Simulation summary

Q: What does r2SCAN meta-GGA give for an O atom (bonded to 1 In and 3 Zn; 3.44 Å from the defect) at interstitial H (charge -1; as a hydroxyl; nearest metals Zn at 2.2 Å, Zn at 2.3 Å, Zn at 2.4 Å, Zn at 2.6 Å and In at 2.8 Å) in amorphous indium zinc oxide with an atomic In:Zn ratio of 1:3 (remark: such values missed their lab check; a learned potential made the glass; it may ionize in a larger cell; metals trap two of the electrons, and in HSE06 such forms are almost never as stable as charge +1)?
A: The electric quadrupole coupling constant C_Q of the O-17 nucleus is 2.55 MHz and the ηQ is 0.68.

Q: What does r2SCAN meta-GGA give for an O atom (bonded to 1 Ga and 3 Zn; 2.24 Å from the defect) at an O vacancy holding two H (charge 0; as two H on metals; the missing O was bonded to 1 Ga and 3 Zn; nearest metals Ga at 1.9 Å, Zn at 2.0 Å, Zn at 2.0 Å, Zn at 2.3 Å and Ga at 3.4 Å) in non-crystalline In–Ga–Zn oxide with [In]:[Ga]:[Zn] = 1:3:6 (remark: such values missed their lab check; a learned potential made the glass)?
A: The electric quadrupole coupling constant C_Q of the O-17 nucleus is 1.87 MHz and the ηQ is 0.60.

Task: estimate the LAK on r2SCAN geometries result for an O atom (bonded to 2 In and 1 Zn at 1.89 to 2.09 Å) in underdense amorphous InGaZnO4 of density 5.24 g/cm³ (defect-free, quenched sample 3) (remark: such values missed their lab check; a learned potential made the glass; the sign means little, as η is near 1).
Answer: electric quadrupole coupling constant C_Q of the O-17 nucleus -2.95 MHz

Q: What does HSE06 on r2SCAN geometries give for an O atom (of a hydroxyl; neighbours Ga at 1.92 Å (which has 5 O), Ga at 2.04 Å (5 O); H at 0.973 Å; 0.97 Å from the defect) at interstitial H (charge +1; as a hydroxyl; nearest metals Ga at 2.4 Å, Ga at 2.4 Å, Ga at 2.7 Å, Ga at 2.8 Å and Ga at 3.0 Å) in amorphous indium gallium oxide with an atomic In:Ga ratio of 1:2 (remark: such values missed their lab check; a learned potential made the glass; includes a lasting rearrangement of the glass)?
A: The electric quadrupole coupling constant C_Q of the O-17 nucleus is -6.10 MHz and the ηQ is 0.63.

Q: What does r2SCAN with semicore states give for an O atom (bonded to 2 In and 1 Ga at 1.85 to 2.10 Å) in non-crystalline In–Ga–Zn oxide with [In]:[Ga]:[Zn] = 3:1:1 (defect-free, quenched sample 1) (remark: such values missed their lab check; a learned potential made the glass)?
A: The electric quadrupole coupling constant C_Q of the O-17 nucleus is 4.52 MHz.

Task: estimate the LAK on r2SCAN geometries result for an O atom (bonded to 1 In and 2 Ga; 2.71 Å from the defect) at an O vacancy holding one H (charge -1; as H on metal; the missing O was bonded to 1 In, 1 Ga and 1 Zn; nearest metals Zn at 1.8 Å, In at 1.8 Å, In at 2.8 Å, In at 2.9 Å and Ga at 3.1 Å) in amorphous In-Ga-Zn oxide (In:Ga:Zn = 4:2:3) (remark: such values missed their lab check; a learned potential made the glass; metals trap two of the electrons, and in HSE06 such forms are almost never as stable as charge +1).
Answer: electric quadrupole coupling constant C_Q of the O-17 nucleus -4.04 MHz

Task: estimate the LAK on r2SCAN geometries result for an O atom (bonded to 2 In and 2 Zn; 3.04 Å from the defect) at an O vacancy (charge +2; the missing O was bonded to 3 In; nearest metals In at 2.3 Å, In at 2.6 Å, In at 2.6 Å, Zn at 2.9 Å and In at 2.9 Å) in non-crystalline In–Ga–Zn oxide with [In]:[Ga]:[Zn] = 5:1:3 (remark: such values missed their lab check; a learned potential made the glass).
Answer: electric quadrupole coupling constant C_Q of the O-17 nucleus 3.13 MHz

Q: What does r2SCAN meta-GGA give for an O atom (bonded to 2 In and 1 Ga; to 3 In without the defect; 2.41 Å from the defect) at an O vacancy holding two H (charge 0; as two H on metals; the missing O was bonded to 4 In; nearest metals In at 2.1 Å, In at 2.2 Å, In at 2.6 Å, In at 2.6 Å and In at 3.5 Å) in amorphous indium gallium oxide with an atomic In:Ga ratio of 2:1 (remark: such values missed their lab check; a learned potential made the glass)?
A: The electric quadrupole coupling constant C_Q of the O-17 nucleus is 6.56 MHz and the ηQ is 0.17.